{"compound": "monoclinic SnTeS₄", "space_group": "No. 12", "system": "ultrathin sheet, 3 layers", "method": "SG4", "conduction-band effective mass [m₀]": 0.40}
{"compound": "monoclinic Fr₅Cl₂I₃", "space_group": "No. 12", "method": "r²SCAN", "conduction-band effective mass [m₀]": 0.34}
{"compound": "Cd3Zn2Se2Te3", "space_group": "Imm2", "method": "GGA-PBEsol", "conduction-band effective mass [m₀]": 0.06}
{"compound": "tetragonal B₂CS", "space_group": "No. 122", "method": "LDA", "conduction-band effective mass [m₀]": 0.36}